Calculated properties

Task: estimate the MGGAC result for O1-NiO2 in P-3m1 (-1.6% uniaxial strain along [1-100]) (remark: doubtful).
Answer: harmonic mean of the directional hole effective masses 2.362 m₀

Task: estimate the rev-vdW-DF2 result for trigonal W3Se2Te4 in P3m1 ([1-100] axis strained by +1.6%, remaining dimensions unchanged).
Answer: harmonic mean of the directional hole effective masses 0.651 m₀, elastic strain energy 2.726 meV per atom and axial stress under uniaxial loading (tensile positive) 2.243 GPa

Task: estimate the DFT-LDA result for a two-dimensional structure of Pb2SeTe (remark: doubtful).
Answer: harmonic mean of the directional hole effective masses 0.110 m₀

Task: estimate the DFT-LDA result for hexagonal YHCl2 in P63/mmc (uniaxially strained by +0.5% along [1-100]).
Answer: harmonic mean of the directional hole effective masses 1.644 m₀